## Hf4Mn in #87, Zr_Hf center, 1 in 20
r2SCAN+SOC results
average DOS within approximately ±0.4 eV of the Fermi level: 0.910 states/eV per atom

## (11-20) CaAlAsO surface in #186, 5.8 Å film
PBEsol results
E_vac − E_CBM: 2.98 eV

## Sr3SSe2 in P-3m1
PBEsol results
calculated largest gap near E_F: 2.061 eV
calculated E_gap (HOMO-LUMO): 2.061 eV

## (10-10) Hf3Co2Au3 surface in #189, 18.0 Å film
vdW-DF-C09 results
work function φ: 3.67 eV

## (010) MnBSi surface in #11, 4.3 Å film
PBEsol results
work function φ: 4.75 eV

## HfTi5N4O6 in #8, substitutional vanadium impurity at the Ti site (site 2 of 5), 1 in 15
optPBE-vdW results
calculated E_gap (HOMO-LUMO): 0.273 eV

## Co2PtNi in #139, Ni_Pt⁰ center, 36-atom cell, from the pure elements
MACE-MPA-0 (machine-learned potential) results
ΔE_f: 0.50 eV

## Cd2SPo in #122
HSE06 results
lattice parameter a: 6.329 Å
unit cell dimension c: 12.51 Å
calculated density: 6.173 g/cm3
mean nearest-neighbour distance: 2.657 Å
shortest nearest-neighbor distance: 2.574 Å

## Bi2SSe2 in R3m, sheet, 3 layers
HSE06+D3 results
cleaving energy: 0.24 J m⁻²

## In4Hf3O12 in #1
MACE-MPA-0 (machine-learned potential) results
B_0: 178 GPa

## (110) silver antimony ditelluride surface in #227, 12.0 Å film
PBEsol results
remark: doubtful
work function φ: 4.28 eV

## As2OSe2 in #12
r2SCAN+D3(BJ) results
conduction-band effective mass: 0.40 m₀

## SrMg2SnSi in #107, Ga_Sn center, 1 in 5
OFR2 results
remark: doubtful: it includes the strain energy of another functional's geometry
ΔE_sub: 0.11 eV

## Cd3Hg2ZnTe6 in #1, P_Te center (site 6 of 6), 1 in 18
HSE06 results
calculated largest gap near E_F: 0.944 eV
calculated E_gap (HOMO-LUMO): 0.000 eV

## La2RuZn4 in P4/nmm, (100) surface, 3.5 Å film
PBEsol results
work function φ: 3.85 eV

## ordered PbS0.75Se0.25 in #10, Se_S⁰ center (site 1 of 3), 32-atom cell, from the pure elements
SevenNet-l3i5 (machine-learned potential) results
remark: doubtful: it includes the strain energy of another functional's geometry
ΔE_f: 0.06 eV